Simulation summary

crystal	space group	system	functional	result
VS2H	R3m	+1% uniaxial strain along [1-100]	rVV10	calculated electronic band gap 0.80 eV
TiCr2AlC2	P63/mmc	-	MACE-MPA-0 (machine-learned potential)	ΔHf -0.47 eV/atom